Computed values

## Hf2S3 (C2/m)
LDA results
crystallographic density D$_x$: 8.11 g/cm^3
E$_{hull}$ (compound itself excluded from the hull): -7 meV/atom
DOS at the Fermi level: 0.37 per eV per atom

## BiInTeO$_6$ (P-31c, trigonal)
r²SCAN results
crystallographic density D$_x$: 7.33 g/cm^3
E$_{hull}$ (compound itself excluded from the hull): 16 meV/atom
cohesive energy of the solid: 4.06 eV per atom

## CoCN2 (P63/mmc)
r²SCAN results
formation energy per atom: 0.10 eV per atom

## VMo2O6 (Pmn21)
r2SCAN+U results
crystallographic density D$_x$: 5.69 g/cm^3
DOS at the Fermi level: 0.037 per eV per atom

## K$_2$Mg$_2$ZnO$_4$ (010) surface (C2/c, monoclinic)
r²SCAN results
surface energy γ: 0.76 J/m²

## EuGe2-type strontium digermanide
r2SCAN+rVV10 results
bulk modulus B$_0$: 54 GPa

## Mg$_4$NiRh$_3$ (01-15) surface (R-3m, rhombohedral), no spin
r²SCAN results
work function Φ: 4.09 eV

## TiCrAs (P-62m), no spin
r²SCAN results
crystallographic density D$_x$: 6.97 g/cm^3
cohesive energy of the solid: 4.25 eV per atom
DOS at the Fermi level: 0.505 per eV per atom

## AgY3N (Pm-3m)
r²SCAN results
maximum on-site magnetic moment: 0.12 μB
μ$_{0M}$: 0.13 T
magnitude of the spin polarisation P at the Fermi energy: 34 %
energy by which FM order is favored over the best competing order: 12 meV per magnetic atom

## tetragonal perovskite barium metatitanate (210) surface
r²SCAN results
H adsorption energy at an anion site: 0.10 eV

## ScMoO4 (P-1), no spin
HSE06 results
average volume per atom: 11.4 A^3/atom

## La2InO2 (I4/mmm)
r²SCAN results
crystallographic density D$_x$: 5.93 g/cm^3
E$_{hull}$ (compound itself excluded from the hull): 20 meV/atom
cohesive energy of the solid: 5.85 eV per atom

## UCo4B (P6/mmm)
r²SCAN results
maximum on-site magnetic moment: 2.23 μB
μ$_{0M}$: 0.22 T
magnitude of the spin polarisation P at the Fermi energy: 61 %

## Mg2Ni2Ta2O9 (P-3c1)
r2SCAN+U results
average volume per atom: 10.7 A^3/atom

## SrPd$_2$Al$_9$ (112) surface (I4$_1$/amd, tetragonal)
r²SCAN results
surface energy γ: 0.87 J/m²

## cubic arsenious oxide
r²SCAN results
net magnetic moment μ: 0.00 μB per atom

## Sr2Mg2As3 (C2/m)
r²SCAN results
computed VBM–CBM gap: 0.70 eV

## M-terbium orthotantalate (010) surface
r²SCAN results
remark: 4f levels left out
E$_{vac}$ − E$_{VBM}$: 7.82 eV

## Dy6TmS8 (Fm-3m)
r²SCAN results
remark: 4f moments left out
net magnetic moment μ: 0.00 μB per atom

## Ba$_2$Zn$_2$P$_3$ (C2/m, monoclinic)
r2SCAN+rVV10 results
net magnetic moment μ: 0.00 μB per atom

## orthorhombic beryllium silicon nitride (Pna2$_1$, orthorhombic)
DD-RSH-CAM results
offset of the lowest direct gap above the band gap calculated with DD-RSH-CAM: 0.17 eV

## RhSe$_2$ (rhodium diselenide) (Pnma, orthorhombic), (101) surface plane
RPBE results
remark: on (101), C next to Rh, H to Se
dissociative chemisorption energy of CH$_4$ with fragments on neighbouring sites at the RPBE level: 1.47 eV

## HfTaC$_2$ (10-14) surface (R-3m, rhombohedral)
PET-MAD results
E$_{ads}$(H$_2$O, molecular) (MLIP energies and geometries): -0.76 eV

## Ca$_4$Sb$_3$ (I-43d, cubic)
r2SCAN+rVV10 results
bulk modulus B$_0$: 43 GPa

## Ba$_3$InAs$_3$ (Cmce, orthorhombic)
r2SCAN+rVV10 results
bulk modulus B$_0$: 40 GPa

## NiAs-type magnesium telluride (P6$_3$/mmc, hexagonal), In$_{Mg}$
the study of a defect (r2SCAN+rVV10, along one configuration coordinate) results
defect emission linewidth (FWHM) at T = 300 K: 0.28 eV
Huang-Rhys factor of the defect: 13.7

## Y$_3$MnAu$_5$ (11-26) surface (R-3, rhombohedral)
RPBE results
energy of hydrogen adsorption with the revised Perdew–Burke–Ernzerhof (RPBE) functional: -0.459 eV
RPBE E$_{ad}$(CO): -1.08 eV
RPBE adsorption energy of H relative to that of CO: 0.62 eV

## NdScO3 (Pnma)
r2SCAN+rVV10 results
remark: 4f moments left out
net magnetic moment μ: 0.00 μB per atom

## Ca$_2$Ga$_3$ (010) surface (Cmcm, orthorhombic)
r²SCAN results
work function Φ: 2.78 eV

## YGG (YGG), Be$_{i}$
the study of a defect (r2SCAN, against HSE06's band edges, with one trapped carrier's self-interaction removed) results
defect formation energy for a midgap Fermi level, minimized over the allowed atomic chemical potentials: 0.69 eV
formation energy of the interstitial with the Fermi level at midgap, referenced to the pure element: -1.62 eV

## Zn$_2$Mn$_2$Nb$_2$O$_9$ (P-3c1, trigonal)
r²SCAN results
maximum on-site magnetic moment: 4.01 μB
μ$_{0M}$: 0.00 T
energy by which FM order is favored over the best competing order: -61 meV per magnetic atom

## ZrGe$_7$Si$_{16}$S$_{48}$ (201) surface (C2, monoclinic)
r²SCAN results
remark: perhaps lowered by a distortion
surface energy γ: 0.37 J/m²